Relaxed structures from a DFT study of these cases:
- a regular As-As bond with added 2 F near the interface of Al2O3 on As-terminated GaAs(001)
- a regular As-As bond near the interface of Al2O3 on As-terminated GaAs(001)

They can include metastable forms and reference structures, such as a clean host or a free molecule. Learned potentials proposed many of the starting structures, and made any amorphous part.

A periodic cell (Al56As56F2Ga48H4O78), relaxed in HSE06:
244
Lattice="11.3358 0 0 0 11.3358 0 -0.0883 -0.3394 31.3893" pbc="T T T"
As 9.629 3.478 0.039
As 3.622 3.532 0.266
As 1.113 6.522 0.253
As 7.556 7.339 0.299
As 0.862 0.401 0.375
H 0.05 5.467 0.515
As 10.328 10.039 0.546
As 4.86 10.163 0.743
As 6.558 0.591 0.915
Ga 8.588 5.303 1.377
Ga 11.175 2.538 1.61
Ga 5.384 2.695 1.737
Ga 2.713 5.291 1.68
Ga 0.039 8.082 1.784
Ga 5.908 8.188 1.868
Ga 2.756 11.031 1.876
Ga 8.578 10.956 2.067
As 7.082 3.991 2.983
As 4.244 6.756 3.036
As 1.326 3.869 3.142
As 9.847 6.696 3.106
As 1.442 9.494 3.234
As 4.13 1.181 3.267
As 9.947 1.178 3.279
As 7.149 9.555 3.442
Ga 5.66 5.344 4.479
Ga 11.278 5.313 4.543
Ga 8.419 2.592 4.555
Ga 2.877 8.09 4.602
Ga 0.009 10.986 4.612
Ga 5.61 11.058 4.644
Ga 2.72 2.562 4.669
Ga 8.559 8.061 4.703
As 7.06 1.14 6.008
As 9.861 3.944 6.015
As 4.237 3.971 5.982
As 1.404 6.701 5.985
As 7.036 6.7 6.03
As 4.222 9.581 6.022
As 9.946 9.568 6.042
As 1.378 1.072 6.061
Ga 5.636 2.549 7.413
Ga 11.271 2.497 7.428
Ga 2.822 5.34 7.438
Ga 0.031 8.145 7.422
Ga 5.654 8.176 7.427
Ga 8.487 11.015 7.406
Ga 8.463 5.326 7.461
Ga 2.815 10.999 7.456
As 4.247 1.11 8.833
As 1.387 3.905 8.833
As 9.91 6.76 8.832
As 7.076 9.598 8.836
As 9.877 1.086 8.865
As 7.048 3.92 8.875
As 4.231 6.774 8.855
As 1.408 9.564 8.858
Ga 11.303 5.322 10.244
Ga 5.676 11.046 10.249
Ga 11.297 10.964 10.249
Ga 2.822 2.511 10.256
Ga 8.463 2.507 10.29
Ga 5.659 5.374 10.273
Ga 2.823 8.177 10.288
Ga 8.496 8.173 10.251
As 1.398 1.053 11.624
As 7.08 1.088 11.731
As 4.232 3.965 11.672
As 9.848 3.971 11.69
As 1.394 6.722 11.665
As 7.1 6.765 11.699
As 4.263 9.626 11.656
As 9.874 9.576 11.703
Ga 11.269 2.461 12.961
Ga 5.698 2.61 13.079
Ga 2.828 5.366 13.124
Ga 11.252 8.069 13.06
Ga 5.714 8.249 13.057
Ga 2.824 11.011 13.068
Ga 8.452 5.359 13.222
Ga 8.49 10.993 13.178
As 1.343 3.836 14.372
As 1.413 9.462 14.384
As 9.942 1.129 14.49
As 4.262 1.168 14.45
As 4.331 6.845 14.475
As 7.069 9.56 14.611
As 7.039 3.929 14.671
As 9.909 6.758 14.657
Ga 0.015 10.883 15.745
Ga 2.98 2.774 15.833
Ga 5.721 -0.17 15.904
Ga 11.226 5.07 15.905
Ga 2.848 8.17 15.898
Ga 5.566 5.419 16.047
Ga 8.537 2.471 16.068
Ga 8.565 8.251 16.154
As 2.07 0.573 16.85
As 1.909 6.109 16.958
As 3.805 10.147 17.18
As 9.556 10.235 17.169
As 3.726 4.457 17.428
As 7.032 1.104 17.529
As 10.149 3.599 17.483
H 5.929 2.19 17.637
As 7.115 6.726 17.555
H 1.51 6.443 18.366
F 1.255 0.645 18.587
Al 8.743 5.211 18.619
F 3.964 7.37 18.68
Al 9.995 9.888 19.468
Al 4.264 10.255 19.637
O 9.787 6.092 19.726
Al 6.378 7.43 19.793
O 10.83 8.372 19.936
O 5.314 0.337 20.126
O 8.354 10.165 20.122
O 8.217 4.323 20.161
O 5.181 8.835 20.235
O 2.547 10.287 20.169
O 2.721 1.995 20.296
O 2.055 7.465 20.312
Al 7.234 0.141 20.401
Al 3.884 7.502 20.413
Al 1.133 9.058 20.429
Al 1.443 0.573 20.453
O 5.475 3.275 20.471
O 0.011 10.662 20.498
O 8.235 1.608 20.602
Al 4.431 1.833 20.627
O 5.226 6.257 20.571
O 0.247 1.974 20.711
O 0.363 4.608 20.687
O 7.792 7.746 20.781
Al 7.245 3.09 20.853
O 2.859 4.698 20.865
Al 1.531 5.89 20.905
Al 9.597 7.424 20.93
Al 1.543 3.259 21.01
Al 9.896 4.754 20.971
Al 4.614 4.744 21.214
Al 9.967 1.67 21.349
Al 7.859 9.221 21.867
O 9.666 3.277 22.115
O 9.742 6.06 22.201
O 9.59 8.916 22.161
O 1.016 9.055 22.197
O 7.204 10.911 22.17
O 1.785 0.606 22.311
O 3.721 7.703 22.269
O 4.39 1.691 22.387
Al 10.908 10.136 22.41
O 10.104 0.411 22.552
O 7 2.905 22.627
O 1.304 6.352 22.605
O 1.497 3.431 22.944
O 4.85 4.494 22.919
Al 2.091 7.919 22.964
O 4.146 10.213 22.954
Al 3.414 0.361 23.054
O 6.683 8.484 23.128
Al 4.921 8.73 23.11
Al 5.432 2.618 23.474
Al 8.549 3.057 23.464
Al 1.352 1.777 23.6
Al 7.508 0.219 23.8
Al 1.317 5.04 23.773
Al 9.541 5.922 23.924
O 11.195 10.339 24.209
O 8.621 1.549 24.287
O 5.998 0.92 24.391
O 8.485 4.509 24.4
O 2.742 1.102 24.525
O 8.748 7.378 24.466
Al 10.039 0.408 24.563
O -0.033 1.796 24.634
Al 4.608 5.039 24.644
O 2.775 5.563 24.644
O 2.082 8.494 24.638
O 8.652 10.411 24.596
O 11.09 5.338 24.692
Al 6.724 7.653 24.782
O 4.909 8.185 24.824
O 4.955 3.299 24.995
O 6.283 5.924 25.05
Al 9.11 8.873 25.341
Al 0.792 9.507 25.385
Al 3.526 8.942 25.73
Al 7.498 4.896 25.866
Al 5.584 0.33 26.009
O 4.23 10.548 25.964
Al 2.836 0.511 26.208
O 7.549 8.504 26.25
O 10.732 8.732 26.278
Al -0.016 1.978 26.409
Al 2.746 6.001 26.418
O 1.86 10.356 26.419
O 10.292 0.527 26.533
O 4.169 5.02 26.535
Al 10.819 5.106 26.516
O 8.995 5.609 26.633
O 1.705 1.862 26.843
Al 4.741 3.359 26.757
O 6.963 0.027 26.937
O 4.445 1.479 26.858
O 3.188 7.67 26.945
O 10.622 3.453 27.012
O 6.564 3.824 26.985
O 1.14 5.595 26.981
Al 7.707 8.393 27.974
Al 11.12 8.683 28.087
Al 10.328 0.314 28.293
O 3.781 3.136 28.436
Al 8.834 5.65 28.407
O 7.422 6.733 28.494
Al 6.938 0.12 28.647
Al 1.718 2.343 28.585
O 9.407 8.593 28.6
O 10.554 5.505 28.675
O 1.046 7.62 28.666
Al 2.961 7.713 28.738
O 0.18 10.33 28.682
Al 4.447 1.382 28.753
O 11.212 1.758 28.766
Al 6.812 3.566 28.752
O 8.473 4.027 28.91
Al 1.052 5.737 28.902
O 5.144 -0.248 29.019
O 6.239 1.919 28.996
O 8.796 0.004 29.12
O 2.663 0.882 29.088
Al 10.562 3.532 29.07
O 2.915 5.9 29.059
O 1.08 3.889 29.157
O 7.113 9.52 29.217
O 4.838 7.788 29.294
O 5.665 4.861 29.418
O 2.939 9.421 29.381
Al 1.745 10.736 29.549
Al 3.906 4.49 29.623
Al 6.107 6.574 29.739
Al 4.749 9.538 29.743
Al 8.801 9.71 29.94
H 6.848 0.419 30.852

A periodic cell (Al56As56F2Ga48H4O78, charge -1, net moment 1 μB), relaxed in HSE06:
244
Lattice="11.3358 0 0 0 11.3358 0 -0.0883 -0.3394 31.3893" pbc="T T T"
As 9.639 3.475 0.045
As 3.639 3.527 0.261
As 1.132 6.519 0.254
As 7.574 7.34 0.287
As 0.881 0.398 0.371
H 0.071 5.465 0.525
As 10.342 10.037 0.536
As 4.881 10.158 0.741
As 6.581 0.587 0.908
Ga 8.612 5.305 1.377
Ga 11.202 2.533 1.601
Ga 5.411 2.695 1.726
Ga 2.738 5.287 1.678
Ga 0.063 8.086 1.778
Ga 5.936 8.187 1.866
Ga 2.781 11.031 1.869
Ga 8.606 10.953 2.064
As 7.112 3.986 2.975
As 4.277 6.749 3.029
As 1.355 3.862 3.135
As 9.879 6.694 3.099
As 1.475 9.489 3.225
As 4.164 1.178 3.256
As 9.98 1.173 3.272
As 7.183 9.55 3.436
Ga 8.457 2.589 4.55
Ga 5.696 5.338 4.475
Ga 11.315 5.31 4.537
Ga 2.914 8.086 4.595
Ga 0.048 10.983 4.606
Ga 5.648 11.056 4.637
Ga 2.761 2.56 4.66
Ga 8.597 8.058 4.698
As 1.429 1.063 6.046
As 7.104 1.133 5.999
As 9.905 3.938 6.004
As 4.28 3.962 5.974
As 1.448 6.692 5.974
As 7.08 6.692 6.019
As 4.267 9.573 6.009
As 9.991 9.559 6.032
Ga -0.006 2.493 7.414
Ga 5.683 2.541 7.409
Ga 2.87 5.334 7.434
Ga 0.08 8.138 7.417
Ga 5.704 8.171 7.419
Ga 8.538 11.009 7.4
Ga 8.512 5.321 7.454
Ga 2.867 10.992 7.45
As 4.302 1.098 8.826
As 9.947 1.074 8.841
As 1.443 3.894 8.823
As 9.964 6.75 8.821
As 4.286 6.766 8.841
As 1.464 9.554 8.845
As 7.131 9.587 8.823
As 7.103 3.91 8.859
Ga 0.026 5.313 10.24
Ga 8.557 8.166 10.246
Ga 0.03 10.959 10.246
Ga 5.739 11.035 10.247
Ga 2.88 2.498 10.256
Ga 8.541 2.5 10.261
Ga 5.716 5.366 10.261
Ga 2.882 8.169 10.282
As 1.463 1.039 11.625
As 4.319 9.617 11.645
As 7.185 1.07 11.691
As 4.304 3.949 11.653
As 9.91 3.957 11.676
As 1.456 6.711 11.65
As 7.164 6.752 11.682
As 9.947 9.563 11.687
Ga -0.011 2.446 12.964
Ga 5.813 2.594 13.031
Ga 5.776 8.238 13.041
Ga 2.887 5.342 13.108
Ga -0.007 8.066 13.062
Ga 2.901 11.009 13.089
Ga 8.523 5.353 13.218
Ga 8.582 10.985 13.175
As 4.405 1.171 14.375
As 1.412 3.815 14.355
As 4.391 6.819 14.439
As 1.469 9.459 14.388
As 10.028 1.103 14.511
As 7.115 3.917 14.649
As 9.977 6.748 14.649
As 7.15 9.543 14.578
Ga 3.043 2.667 15.771
Ga 0.143 10.9 15.827
Ga -0.04 5.054 15.898
Ga 2.927 8.155 15.871
Ga 5.803 11.145 15.867
Ga 5.608 5.384 16.019
Ga 8.606 2.457 16.065
Ga 8.621 8.243 16.153
As 2.186 0.565 16.836
As 1.987 6.082 16.93
As 3.886 10.137 17.105
As 9.61 10.22 17.161
As 3.776 4.391 17.367
As 7.081 1.094 17.515
As 10.179 3.622 17.489
As 7.116 6.734 17.535
H 5.972 2.176 17.599
H 1.596 6.405 18.344
Al 8.731 5.213 18.606
F 3.956 7.36 18.692
F 0.864 0.693 18.786
Al 9.978 9.91 19.48
Al 4.215 10.253 19.573
O 9.757 6.093 19.731
Al 6.34 7.436 19.77
O 10.805 8.378 19.942
O 5.264 0.342 20.1
O 8.189 4.315 20.147
O 8.324 10.175 20.126
O 2.502 10.279 20.141
O 5.145 8.848 20.237
O 2.663 2.016 20.314
O 2.03 7.473 20.323
Al 7.187 0.147 20.382
Al 1.343 0.599 20.442
Al 3.857 7.511 20.421
Al 1.104 9.071 20.45
O 5.435 3.274 20.478
O 8.188 1.61 20.628
Al 4.375 1.832 20.612
O 5.203 6.265 20.581
O 11.268 10.645 20.61
O 0.329 4.624 20.714
O 7.757 7.752 20.759
O 0.196 2.011 20.872
Al 7.207 3.097 20.857
O 2.826 4.715 20.872
Al 1.499 5.906 20.916
Al 9.564 7.43 20.923
Al 1.508 3.274 21.037
Al 9.859 4.755 20.974
Al 4.579 4.75 21.21
Al 9.905 1.674 21.405
Al 7.825 9.229 21.841
O 9.595 3.296 22.139
O 9.706 6.066 22.201
O 9.543 8.905 22.173
O 0.985 9.046 22.224
O 7.149 10.91 22.163
O 1.753 0.586 22.319
O 3.7 7.703 22.281
O 4.357 1.676 22.378
Al 10.86 10.129 22.417
O 10.015 0.401 22.6
O 6.951 2.919 22.637
O 1.286 6.361 22.624
O 4.806 4.498 22.921
Al 3.376 0.352 23.05
O 1.493 3.446 22.976
Al 2.073 7.93 22.981
O 4.107 10.2 23.024
O 6.669 8.477 23.117
Al 4.911 8.727 23.1
Al 5.383 2.614 23.468
Al 8.489 3.068 23.485
Al 1.32 1.777 23.585
Al 7.469 0.222 23.788
Al 1.305 5.049 23.785
Al 9.523 5.924 23.92
O 11.134 10.319 24.224
O 8.565 1.564 24.313
O 5.954 0.908 24.391
O 8.464 4.521 24.42
O 2.714 1.11 24.524
O 8.729 7.376 24.475
Al 9.99 0.412 24.559
O -0.066 1.79 24.626
Al 4.59 5.044 24.644
O 8.601 10.419 24.61
O 11.07 5.344 24.699
O 2.759 5.581 24.66
O 2.071 8.516 24.661
Al 6.728 7.65 24.768
O 4.914 8.173 24.82
O 4.935 3.303 24.995
O 6.267 5.925 25.054
Al 9.1 8.885 25.331
Al 0.769 9.527 25.397
Al 3.544 8.915 25.711
Al 7.482 4.907 25.878
Al 5.544 0.314 26.006
O 4.179 10.535 25.994
Al 2.793 0.523 26.206
O 7.537 8.504 26.249
O 10.713 8.73 26.289
Al -0.042 1.985 26.393
Al 2.731 5.999 26.433
O 1.768 10.426 26.449
O 10.255 0.545 26.543
O 4.155 5.021 26.543
Al 10.8 5.108 26.514
O 8.983 5.614 26.651
O 1.677 1.895 26.84
Al 4.726 3.358 26.754
O 6.921 0.014 26.94
O 4.419 1.478 26.855
O 3.178 7.673 26.948
O 10.606 3.458 27.022
O 6.549 3.829 26.989
O 1.118 5.6 26.989
Al 7.693 8.395 27.968
Al 11.101 8.687 28.09
Al 10.308 0.321 28.298
O 3.78 3.141 28.435
Al 8.821 5.655 28.422
O 7.405 6.735 28.491
Al 6.918 0.122 28.647
Al 1.685 2.343 28.582
O 9.389 8.588 28.608
Al 4.43 1.386 28.747
O 10.539 5.506 28.703
O 1.032 7.626 28.672
Al 2.948 7.718 28.739
O 0.151 10.332 28.7
O 11.194 1.76 28.786
Al 6.796 3.569 28.753
O 8.455 4.033 28.925
Al 1.036 5.74 28.907
O 5.126 -0.239 29.034
O 6.227 1.921 28.994
O 8.774 0 29.122
O 2.644 0.889 29.076
Al 10.549 3.538 29.077
O 2.902 5.902 29.05
O 1.07 3.893 29.165
O 7.091 9.515 29.216
O 4.823 7.786 29.302
O 5.655 4.867 29.425
O 2.931 9.426 29.381
Al 1.732 10.738 29.531
Al 3.897 4.493 29.616
Al 6.1 6.578 29.74
Al 4.744 9.539 29.742
Al 8.782 9.704 29.945
H 6.875 0.408 30.845

A periodic cell (Al56As56F2Ga48H4O78, charge -2), relaxed in HSE06:
244
Lattice="11.3358 0 0 0 11.3358 0 -0.0883 -0.3394 31.3893" pbc="T T T"
As 9.574 3.479 0.239
As 3.648 3.586 0.273
As 1.168 6.582 0.302
As 7.562 7.372 0.334
As 0.869 0.423 0.407
H 0.099 5.526 0.535
As 10.32 10.06 0.557
As 4.861 10.176 0.753
As 6.56 0.608 0.941
Ga 8.566 5.363 1.481
Ga 11.2 2.524 1.714
Ga 2.736 5.312 1.721
Ga 5.386 2.721 1.756
Ga 0.048 8.111 1.821
Ga 5.907 8.205 1.895
Ga 2.763 11.046 1.902
Ga 8.581 10.963 2.092
As 7.074 3.998 3.043
As 4.26 6.766 3.087
As 1.355 3.881 3.192
As 9.865 6.727 3.163
As 4.141 1.194 3.292
As 9.948 1.158 3.345
As 1.454 9.511 3.274
As 7.155 9.563 3.474
Ga 5.66 5.344 4.54
Ga 8.423 2.593 4.604
Ga 11.29 5.317 4.588
Ga 2.884 8.096 4.643
Ga 2.737 2.556 4.716
Ga 0.02 10.976 4.675
Ga 5.617 11.064 4.677
Ga 8.561 8.073 4.752
As 4.246 3.961 6.035
As 1.418 6.699 6.027
As 1.396 1.066 6.108
As 7.066 1.135 6.051
As 9.875 3.94 6.052
As 7.051 6.694 6.075
As 4.235 9.581 6.058
As 9.961 9.552 6.098
Ga 8.497 11.004 7.449
Ga 5.643 2.534 7.471
Ga 11.287 2.492 7.473
Ga 2.827 5.33 7.489
Ga 8.477 5.313 7.51
Ga 0.044 8.124 7.488
Ga 5.665 8.168 7.469
Ga 2.829 10.985 7.511
As 4.259 1.09 8.888
As 9.896 1.066 8.891
As 1.399 3.892 8.878
As 7.066 3.901 8.917
As 9.928 6.726 8.889
As 4.246 6.762 8.888
As 1.429 9.544 8.912
As 7.093 9.58 8.87
Ga 2.822 2.489 10.316
Ga 8.482 2.47 10.328
Ga -0.018 5.286 10.324
Ga 5.665 5.355 10.313
Ga 8.512 8.153 10.296
Ga -0.023 10.952 10.299
Ga 5.694 11.013 10.303
Ga 2.852 8.153 10.353
As 1.409 1.022 11.679
As 4.253 3.936 11.7
As 9.877 3.886 11.742
As 1.419 6.696 11.714
As 7.113 6.742 11.725
As 9.899 9.547 11.735
As 4.294 9.598 11.715
As 7.115 1.045 11.761
Ga 11.28 2.383 13.09
Ga 5.706 2.545 13.105
Ga -0.023 8.083 13.122
Ga 5.745 8.211 13.133
Ga 2.855 10.995 13.137
Ga 2.835 5.309 13.176
Ga 8.473 5.309 13.215
Ga 8.515 10.944 13.231
As 1.381 3.772 14.435
As 4.251 1.184 14.468
As 4.306 6.825 14.497
As 1.42 9.509 14.461
As 9.956 0.998 14.619
As 7.046 3.897 14.637
As 9.921 6.715 14.604
As 7.089 9.557 14.69
Ga 11.249 5.069 15.895
Ga 5.639 11.159 15.923
Ga 8.534 2.449 16.039
Ga 2.807 2.5 16
Ga 5.523 5.336 16.013
Ga 2.861 8.2 15.956
Ga 0.117 10.893 16.01
Ga 8.602 8.171 16.149
As 1.945 6.088 16.982
As 3.737 10.198 17.23
As 1.893 0.609 17.412
As 10.188 3.545 17.428
As 3.71 4.366 17.401
As 7.13 6.616 17.411
As 10.441 9.163 17.402
As 7.039 1.082 17.476
H 6.006 2.2 17.637
H 1.539 6.396 18.396
Al 8.685 5.11 18.488
F 4.577 7.382 18.77
Al 9.821 10.454 19.304
F 9.873 0.875 19.4
O 9.663 6.052 19.565
Al 6.331 7.348 19.618
Al 4.267 10.253 19.641
O 8.158 4.249 20.025
O 8.214 10.236 20.029
O 5.263 0.378 20.101
O 2.391 7.599 20.215
O 2.579 10.398 20.192
O 2.719 2.076 20.277
O 0.044 7.613 20.403
O 5.224 8.934 20.419
Al 1.253 9.001 20.409
O 0.031 10.417 20.362
Al 7.075 0.15 20.474
Al 1.537 0.605 20.481
O 5.379 3.337 20.469
Al 4.401 1.869 20.607
O 0.299 4.689 20.634
Al 4.071 7.524 20.583
O 7.781 7.728 20.575
O 7.955 1.625 20.736
O 0.337 1.975 20.744
Al 1.251 6.234 20.734
O 5.322 6.233 20.702
Al 9.834 4.718 20.831
O 2.751 4.842 20.803
Al 9.63 7.348 20.802
Al 7.128 3.16 20.851
Al 1.532 3.407 20.934
Al 9.933 1.609 21.101
Al 4.478 4.781 21.204
Al 7.821 9.156 21.685
O 9.636 3.217 21.949
O 9.576 8.865 21.926
O 9.611 5.987 22.084
O 1.175 9.169 22.204
Al 10.916 10.014 22.244
O 7.105 10.803 22.166
O 10.123 0.311 22.342
O 1.869 0.593 22.306
O 4.434 1.69 22.369
O 3.818 7.688 22.4
O 1.353 6.467 22.545
O 6.94 3.116 22.645
O 1.515 3.485 22.903
O 4.694 4.488 22.927
Al 2.167 7.982 22.982
Al 3.476 0.377 23.088
O 6.766 8.397 23.063
Al 5.037 8.759 23.106
O 4.177 10.208 23.124
Al 8.555 3.072 23.336
Al 5.383 2.734 23.434
Al 1.395 1.819 23.493
Al 1.387 5.121 23.637
Al 7.42 0.189 23.752
Al 9.571 5.929 23.799
O 8.604 1.514 24.071
O 11.019 10.127 24.118
Al 9.996 0.343 24.242
O 5.956 0.912 24.395
O 8.591 4.485 24.375
O 8.846 7.392 24.413
O 2.772 1.204 24.51
O -0.025 1.616 24.465
O 11.146 5.411 24.542
O 8.596 10.422 24.526
Al 4.616 5.085 24.646
O 2.771 5.621 24.644
Al 6.855 7.642 24.735
O 2.134 8.558 24.67
O 5.059 8.224 24.851
O 5.035 3.356 25.011
O 6.362 5.918 25.018
Al 9.221 8.925 25.25
Al 0.783 9.552 25.338
Al 3.638 8.902 25.677
Al 7.582 4.882 25.826
Al 5.52 0.325 26.001
O 4.134 10.555 26.032
Al 2.768 0.579 26.187
Al -0.064 1.926 26.209
O 7.672 8.498 26.21
Al 10.854 5.057 26.29
O 10.774 8.752 26.287
Al 2.717 6.017 26.414
O 1.657 10.567 26.375
O 4.172 5.066 26.52
O 10.245 0.553 26.558
O 9.081 5.607 26.639
O 10.65 3.432 26.685
O 4.412 1.513 26.842
O 1.618 1.911 26.834
Al 4.791 3.411 26.759
O 6.891 -0.004 26.935
O 3.193 7.693 26.932
O 6.624 3.878 26.997
O 1.08 5.624 26.976
Al 7.774 8.415 27.933
Al 11.144 8.766 28.071
Al 10.283 0.407 28.295
O 3.93 3.21 28.429
Al 8.89 5.63 28.403
O 7.493 6.757 28.501
Al 6.915 0.15 28.636
Al 1.503 2.336 28.566
O 9.441 8.655 28.611
Al 4.427 1.443 28.728
O 1.04 7.656 28.664
Al 2.95 7.741 28.724
O 0.162 10.415 28.722
Al 6.835 3.59 28.76
O 11.072 1.873 28.893
O 10.538 5.484 28.937
Al 1.019 5.752 28.875
O 6.266 1.936 28.983
O 8.509 4.017 28.966
O 2.897 5.92 29.029
O 5.118 -0.193 29.061
O 8.758 0.05 29.136
O 2.605 0.972 29.076
O 1.069 3.913 29.22
O 7.113 9.52 29.189
O 4.837 7.813 29.303
Al 10.519 3.619 29.427
O 5.711 4.917 29.439
O 2.931 9.463 29.37
Al 1.742 10.791 29.545
Al 3.942 4.541 29.606
Al 6.155 6.628 29.727
Al 4.742 9.568 29.738
Al 8.797 9.752 29.924
H 6.851 0.432 30.88

A periodic cell (Al56As56Ga48H4O78), relaxed in r2SCAN:
242
Lattice="11.3358 0 0 0 11.3358 0 -0.0883 -0.3394 31.3893" pbc="T T T"
As 9.576 3.436 0.211
As 3.636 3.54 0.288
As 1.154 6.557 0.317
As 7.534 7.309 0.349
As 0.873 0.417 0.403
H 0.085 5.502 0.548
As 10.322 10.04 0.566
As 4.858 10.16 0.75
As 6.567 0.598 0.936
Ga 8.552 5.31 1.484
Ga 11.184 2.508 1.721
Ga 2.722 5.28 1.73
Ga 5.379 2.689 1.772
Ga 0.042 8.082 1.844
Ga 5.895 8.185 1.905
Ga 2.762 11.027 1.906
Ga 8.577 10.947 2.101
As 7.063 3.971 3.055
As 4.245 6.745 3.09
As 1.339 3.861 3.202
As 9.849 6.695 3.164
As 4.132 1.171 3.306
As 1.447 9.495 3.278
As 9.938 1.143 3.353
As 7.148 9.544 3.477
Ga 5.65 5.33 4.542
Ga 8.413 2.572 4.616
Ga 11.277 5.3 4.597
Ga 2.871 8.077 4.647
Ga 2.727 2.539 4.721
Ga 0.013 10.961 4.68
Ga 5.61 11.043 4.687
Ga 8.551 8.052 4.752
As 4.234 3.948 6.038
As 1.403 6.686 6.033
As 1.385 1.052 6.114
As 7.054 1.117 6.06
As 9.861 3.926 6.061
As 7.037 6.683 6.08
As 9.951 9.534 6.098
As 4.222 9.564 6.063
Ga 8.489 10.987 7.445
Ga 5.63 2.522 7.471
Ga 11.274 2.478 7.474
Ga 2.814 5.318 7.486
Ga 8.461 5.303 7.51
Ga 0.031 8.112 7.489
Ga 5.651 8.156 7.47
Ga 2.817 10.972 7.511
As 4.244 1.08 8.891
As 9.882 1.053 8.894
As 1.383 3.884 8.879
As 7.049 3.893 8.921
As 9.91 6.718 8.893
As 4.227 6.753 8.891
As 1.415 9.534 8.916
As 7.081 9.572 8.87
Ga 2.806 2.482 10.304
Ga 8.466 2.459 10.317
Ga 5.645 5.349 10.305
Ga 11.298 5.276 10.316
Ga 2.835 8.144 10.35
Ga 8.495 8.148 10.29
Ga 11.3 10.944 10.294
Ga 5.689 11.01 10.293
As 1.392 1.021 11.679
As 4.23 3.933 11.698
As 9.859 3.87 11.741
As 1.389 6.691 11.717
As 7.093 6.736 11.724
As 9.877 9.547 11.737
As 4.293 9.591 11.707
As 7.093 1.053 11.768
Ga 11.262 2.376 13.086
Ga 5.683 2.559 13.101
Ga 11.276 8.076 13.114
Ga 5.733 8.206 13.126
Ga 2.865 11.003 13.101
Ga 2.802 5.298 13.159
Ga 8.449 5.295 13.19
Ga 8.5 10.954 13.218
As 1.354 3.764 14.448
As 1.42 9.515 14.409
As 4.24 1.193 14.471
As 4.283 6.812 14.486
As 9.925 1.011 14.634
As 9.882 6.686 14.602
As 7.023 3.91 14.652
As 7.077 9.567 14.688
Ga 5.635 -0.168 15.909
Ga 11.217 5.053 15.898
Ga 2.826 8.189 15.906
Ga 0.129 10.901 15.941
Ga 2.793 2.505 15.998
Ga 5.459 5.315 16.01
Ga 8.506 2.473 16.051
Ga 8.559 8.157 16.123
As 1.905 6.093 16.999
As 10.575 9.011 17.24
As 3.725 10.183 17.175
As 1.864 0.601 17.403
As 3.68 4.363 17.439
As 6.998 1.118 17.497
As 10.097 3.607 17.481
As 6.997 6.709 17.483
H 5.952 2.228 17.626
H 1.456 6.376 18.416
Al 8.629 5.216 18.537
Al 10.039 10.203 19.154
Al 4.301 10.267 19.529
O 9.607 6.174 19.617
Al 6.462 7.437 19.737
O 8.471 10.402 19.755
O 5.345 0.335 20.093
O 8.155 4.336 20.102
O 5.169 8.774 20.077
O 2.72 2.083 20.231
O 2.487 7.607 20.184
O 2.643 10.41 20.175
Al 7.262 0.155 20.315
O 0.094 10.496 20.3
Al 1.523 0.622 20.352
O 5.431 3.298 20.419
O 0.108 7.679 20.376
Al 1.348 9.038 20.403
O 5.242 6.267 20.51
O 8.196 1.648 20.622
Al 4.425 1.834 20.557
O 0.245 1.971 20.556
O 0.286 4.721 20.585
O 2.757 4.844 20.748
Al 1.297 6.237 20.667
Al 7.19 3.121 20.82
Al 4.081 7.562 20.792
O 7.805 7.877 20.775
Al 1.521 3.42 20.863
Al 9.831 4.796 20.864
Al 9.708 7.435 20.878
Al 4.497 4.747 21.115
Al 9.972 1.711 21.276
O 9.683 8.944 22.011
O 9.68 3.31 22.05
O 9.657 6.069 22.127
Al 7.906 9.123 22.055
O 7.287 10.823 22.072
O 1.795 0.636 22.223
O 1.238 9.198 22.192
O 4.398 1.708 22.326
Al 11.021 10.128 22.315
O 10.191 0.385 22.411
O 1.356 6.459 22.491
O 3.842 7.708 22.525
O 6.981 2.996 22.603
O 1.489 3.488 22.822
O 4.764 4.526 22.85
Al 3.414 0.382 22.989
Al 2.125 7.954 23.029
O 4.222 10.265 22.95
O 6.697 8.486 23.262
Al 5.406 2.677 23.415
Al 8.557 3.098 23.403
Al 4.959 8.822 23.351
Al 1.379 1.838 23.478
Al 1.343 5.114 23.608
Al 7.503 0.222 23.709
Al 9.542 5.962 23.846
O 8.652 1.534 24.13
O 11.181 10.283 24.153
O 6.018 0.942 24.327
Al 10.06 0.388 24.426
O 8.523 4.533 24.386
O 8.807 7.425 24.447
O 2.742 1.148 24.457
O -0.012 1.745 24.489
O 8.644 10.393 24.5
Al 4.577 5.072 24.601
O 11.125 5.425 24.551
O 2.741 5.614 24.601
O 2.08 8.497 24.696
Al 6.725 7.666 24.917
O 4.977 3.344 24.96
O 4.943 8.263 25.025
O 6.305 5.934 25.058
Al 9.143 8.905 25.355
Al 0.78 9.533 25.389
Al 7.542 4.901 25.866
Al 3.466 9.023 25.854
O 4.237 10.619 25.926
Al 5.603 0.388 25.966
Al 2.849 0.569 26.155
Al -0.016 1.989 26.244
Al 10.842 5.091 26.326
O 7.614 8.511 26.302
O 10.74 8.781 26.31
Al 2.696 6.037 26.393
O 1.907 10.366 26.393
O 10.318 0.527 26.456
O 4.133 5.058 26.489
Al 4.746 3.412 26.739
O 10.625 3.46 26.705
O 9.052 5.635 26.652
O 4.448 1.532 26.816
O 1.67 1.858 26.809
O 6.973 0.063 26.905
O 6.579 3.855 26.983
O 1.076 5.636 26.982
O 3.136 7.688 26.994
Al 7.745 8.382 28.033
Al 11.128 8.724 28.123
Al 10.314 0.379 28.235
O 3.82 3.175 28.415
Al 8.876 5.612 28.433
O 7.459 6.716 28.531
Al 6.927 0.142 28.623
Al 1.608 2.34 28.555
O 9.427 8.627 28.648
Al 4.427 1.413 28.728
O 1.02 7.629 28.713
O 0.188 10.398 28.662
O 11.121 1.85 28.776
Al 6.818 3.566 28.758
Al 2.944 7.707 28.787
O 8.495 3.981 28.933
O 10.536 5.454 28.917
Al 1.018 5.734 28.918
O 5.12 -0.236 28.982
O 6.237 1.92 28.985
O 8.794 0.046 29.082
O 2.629 0.924 29.065
O 2.891 5.894 29.073
O 1.077 3.889 29.212
O 7.12 9.546 29.232
O 4.842 7.79 29.311
Al 10.535 3.572 29.391
O 5.67 4.864 29.421
O 2.932 9.439 29.388
Al 3.904 4.492 29.634
Al 1.745 10.766 29.566
Al 4.751 9.554 29.745
Al 6.117 6.568 29.766
Al 8.817 9.783 29.952
H 6.856 0.416 30.867
